Calculated properties

compound  space group  method  result
SnSO4  Pnma  r2SCAN+rVV10  Sn 5s orbital occupancy per atom 1.8; centre of gravity of the occupied Sn 5s states with respect to the top of the valence band -2.96 eV; Sn 5p orbital occupancy per atom 0.9; centre of gravity of the occupied Sn 5p states with respect to the top of the valence band -4.17 eV; S 3p orbital occupancy per atom 1.2; centre of gravity of the occupied S 3p states with respect to the top of the valence band -6.90 eV
Y2Pt3Al4Si  P-4m2  r²SCAN  Si 3p orbital occupancy per atom 2.9; band center ε_3p − EF of occupied Si states -4.05 eV
LaMgNiSi2  I-4m2, tetragonal  r²SCAN  La 5d orbital occupancy per atom 2.4; band center ε_5d − EF of occupied La states -2.50 eV; La 4f orbital occupancy per atom 0.2; band center ε_4f − EF of occupied La states -1.78 eV; Ni 3d orbital occupancy per atom 8.9; band center ε_3d − EF of occupied Ni states -1.61 eV
YAu2  Cmcm, orthorhombic  r²SCAN  Y 4d orbital occupancy per atom 2.1; band center ε_4d − EF of occupied Y states -2.95 eV; Au 5d orbital occupancy per atom 9.6; band center ε_5d − EF of occupied Au states -4.89 eV